First-principles data

With rev-vdW-DF2, we obtain for WOsSi in F-43m a ΔHf of -0.09 eV/atom.

With r2SCAN, we obtain for Sr2CaMgSi2 in Pccm a ΔHf of -0.46 eV/atom.

With r2SCAN, we obtain for Na6Ge2O7 in C2 a ΔHf of -1.88 eV/atom.

Calculations on Rh2CrGe in I4/mmm with r2SCAN yield a ΔHf of -0.44 eV/atom.

With r2SCAN, we obtain for AgAuCl4 in P21/c a magnetic moment of 0.00 μ_B/atom.

With vdW-DF-cx, we obtain for TiSb2S5 in P2 a D_calc of 3.53 g/cc and an E_hull (compound itself excluded from the hull) of 220 meV atom⁻¹.

Calculations on Na2LiPt3 in P63/mmc with PBE yield a ΔHf of -0.41 eV/atom.

Calculations on GaSeBr in Pnma (gap: HSE06, wavelength: 589, thickness: 500) with r2SCAN+rVV10 with independent particles and HSE06's gap yield a polarization anisotropy of the absorption onset of 0.20 eV, an α(589 nm) of 0.00 per μm, a theoretical maximum solar cell efficiency for a film 500 nm thick of 2.4 %, an ε∞ (IPA) of 5.09 and a νd of 15.0.

With r2SCAN, we obtain for Rb2MnAs2 in Ibam (remark: the magnetic order is undecided) a site magnetic moment (max.) of 3.42 μB, a magnetic polarization J of 0.21 T, a modulus of the electron spin polarization P(EF) of 100 % and a FM stabilisation energy against the most favourable competing order of 3 meV per magnetic atom.

Calculations on CsSb2S4 in P-1 with r2SCAN+rVV10 yield a D_calc of 4.25 g/cc, an E_hull (compound itself excluded from the hull) of -13 meV atom⁻¹ and a cohesive energy of 3.32 eV/atom.

Calculations on Mg3Ni4O8 in R-3m with r2SCAN yield a cell volume per atom of 9.5 Å³ per atom.

Calculations on PaRuAs2 in P4/nmm with r2SCAN yield a cell volume per atom of 19.1 Å³ per atom.

Calculations on RbMnScSe3 in Cmcm with r2SCAN+rVV10 yield a site magnetic moment (max.) of 4.04 μB, a magnetic polarization J of 0.00 T and a FM stabilisation energy against the most favourable competing order of -102 meV per magnetic atom.

Calculations on BaMnS2 in P4/nmm with r2SCAN+rVV10 yield a magnetic moment of 0.00 μ_B/atom.

Calculations on ullmannite-type NiSbSe with r2SCAN yield a ΔHf of -0.31 eV/atom.

In the lab, MnAu2 (tetragonal, I4/mmm) shows a saturation moment per atom of 1.13 μB (in a saturating field, field-induced ferromagnetic state, fields up to 300 kOe, pulsed-field magnetization). Calculations on MnAu2 in Pnma with r2SCAN yield a magnetic moment of 0.00 μ_B/atom.